With r2SCAN-L, we obtain for InAgAu (space group P3m1) (remark: doubtful) an electronic density of states near the Fermi level (within about 0.4 eV) of 0.287 states/eV per atom.
With HSE12s, we obtain for AuPdCs2O4 (space group Amm2) an electronic density of states near the Fermi level (within about 0.4 eV) of 0.382 states/eV per atom.
With PBEsol, we obtain for the point defect W_Cr⁰ in WV2CrN4 (space group P-6m2) (32-atom simulation cell) an electronic density of states near the Fermi level (within about 0.4 eV) of 0.470 states/eV per atom.
With LDA, we obtain for Al7Au (space group Fm-3m) (remark: doubtful) an electronic density of states near the Fermi level (within about 0.4 eV) of 0.374 states/eV per atom.
With v2-sregTM, we obtain for ScB4 (space group P4/mbm) an electronic density of states near the Fermi level (within about 0.4 eV) of 0.129 states/eV per atom.
Calculations on the point defect V_Sn⁰ (9-fold site) in Sn4Ti5 (space group P6_3/mcm) (36-atom simulation cell) with optPBE-vdW yield an electronic density of states near the Fermi level (within about 0.4 eV) of 0.963 states/eV per atom.
Calculations on SrRhIrGe2 (space group I-4m2) with mBEEF yield an electronic density of states near the Fermi level (within about 0.4 eV) of 0.280 states/eV per atom.
Calculations on the point defect Zr_Cr in C15 Cr2Nb (space group Fd-3m) (1/16 substitution) with HSE06 yield an electronic density of states near the Fermi level (within about 0.4 eV) of 0.574 states/eV per atom.
Calculations on Ag substituting for Pd in TaPd2 (space group Immm) (1 in 18) with r²SCAN yield an electronic density of states near the Fermi level (within about 0.4 eV) of 0.549 states/eV per atom.
Calculations on Pb substituting for Pt in 1T-PtSe2 (space group P-3m1) (1 in 9) with r2SCAN+rVV10 yield an electronic density of states near the Fermi level (within about 0.4 eV) of 0.130 states/eV per atom.
Calculations on the point defect Al_Ge in AgY2Ge2 (space group P4/mbm) (1/12 substitution) with r²SCAN yield an electronic density of states near the Fermi level (within about 0.4 eV) of 0.446 states/eV per atom.
Calculations on the point defect In_Zn in Zn2Ni3Mn (space group P4/mmm) (1/8 substitution) with PBEsol yield an electronic density of states near the Fermi level (within about 0.4 eV) of 0.580 states/eV per atom, a spin polarization near the Fermi level of -4.48 %, a cell spin magnetic moment of 17 μ_B and a maximum local spin moment of 3.332 μ_B.
With HSE06, we obtain for the point defect Sn_Ta (site 2 of 2) in NbTa2HfC4 (space group Pmm2) (1/8 substitution) an electronic density of states near the Fermi level (within about 0.4 eV) of 0.235 states/eV per atom.
Calculations on the point defect S_i⁰ in Sn2TiWS8 (space group C2/m) (24-atom simulation cell) with r²SCAN (remark: doubtful: the cell's symmetry or starting geometry may have kept it from a lower structure) yield an electronic density of states near the Fermi level (within about 0.4 eV) of 0.377 states/eV per atom.
With optB86b-vdW, we obtain for the point defect V_Ti⁰ in Cu4AgTi (space group F-43m) (24-atom simulation cell) an electronic density of states near the Fermi level (within about 0.4 eV) of 0.619 states/eV per atom.
Calculations on a neutral Ca-on-Bi antisite (next to 6 Bi, 4 Ca and 2 In) in Ca2InBi5 (space group I4/mmm) (32-atom cell) with r²SCAN yield an electronic density of states near the Fermi level (within about 0.4 eV) of 0.485 states/eV per atom.
Calculations on a neutral Sr vacancy (4-fold site) in Sr5Pb3F (space group Fmmm) (36-atom cell) with r2SCAN+SOC yield an electronic density of states near the Fermi level (within about 0.4 eV) of 0.516 states/eV per atom.
With HSEsol, we obtain for Ga substituting for Si in Fe2Al3Si (space group Fd-3m) (1 in 4) an electronic density of states near the Fermi level (within about 0.4 eV) of 0.307 states/eV per atom.
With HSE06, we obtain for ZnCuNiZr (space group F-43m) an electronic density of states near the Fermi level (within about 0.4 eV) of 0.569 states/eV per atom.
With r²SCAN, we obtain for the point defect Pt_Ni in Ni2Ce (space group Fd-3m) (1/16 substitution) an electronic density of states near the Fermi level (within about 0.4 eV) of 2.078 states/eV per atom.
With r2SCAN+rVV10+SOC, we obtain for CrSb3S8 (space group R-3m) an electronic density of states near the Fermi level (within about 0.4 eV) of 0.283 states/eV per atom, a maximum local spin moment of 2.705 μ_B and a largest magnitude of the atomic orbital moment μL of 0.018 μ_B.
Calculations on AuPd3Ca2Si4 (space group P-4m2) with HISS yield an electronic density of states near the Fermi level (within about 0.4 eV) of 0.360 states/eV per atom.
With TM, we obtain for the point defect Ti_Si in A15 Mo3Si (1/8 substitution) an electronic density of states near the Fermi level (within about 0.4 eV) of 0.525 states/eV per atom.
With LDA, we obtain for Cu substituting for Cr in Hf2Mo3Cr (space group R-3m) (1 in 4) an electronic density of states near the Fermi level (within about 0.4 eV) of 0.791 states/eV per atom.
Calculations on SnSi3 (space group P3m1) with HSE06 yield an electronic density of states near the Fermi level (within about 0.4 eV) of 0.048 states/eV per atom.
Calculations on AgCu3 (space group P4/mmm) with HSE12 yield an electronic density of states near the Fermi level (within about 0.4 eV) of 0.218 states/eV per atom.
Calculations on the point defect Ga_In (11-fold site) in In4Ni2Sc3 (space group P-6) (1/12 substitution) with PBEsol yield an electronic density of states near the Fermi level (within about 0.4 eV) of 0.425 states/eV per atom.
Calculations on the point defect Zn_Mg in PdScMg2 (space group Cmcm) (1/12 substitution) with HSE06 yield an electronic density of states near the Fermi level (within about 0.4 eV) of 0.494 states/eV per atom.
Calculations on the point defect Y_La (next to 12 Al and 4 Ga) in Al7GaLa2 (space group P4mm) (1/8 substitution) with PBEsol yield an electronic density of states near the Fermi level (within about 0.4 eV) of 0.456 states/eV per atom.
With MN12-SX, we obtain for the point defect Li_Nb in AlRu2Nb (space group Fm-3m) (25% Li-doped) an electronic density of states near the Fermi level (within about 0.4 eV) of 0.394 states/eV per atom.
With vdW-DF, we obtain for WTa (space group P-1) an electronic density of states near the Fermi level (within about 0.4 eV) of 0.709 states/eV per atom.
With PBEsol, we obtain for In2Ag4Au5 (space group Pbam) an electronic density of states near the Fermi level (within about 0.4 eV) of 0.293 states/eV per atom, a shear modulus (VRH average) of 23.32 GPa, an isotropic Young's modulus in the Voigt–Reuss–Hill (VRH) scheme of 65.63 GPa, a Hill-averaged Poisson ratio of 0.407, a longitudinal wave velocity of the polycrystalline aggregate of 3.288 km/s and a vt (polycrystal) of 1.302 km/s.